First-principles data

* BaMgSiS4 (No. 40): HSE06 calculated least direct gap 4.76 eV
* TaRe2C2 (No. 63): r2SCAN formation energy 0.08 eV/atom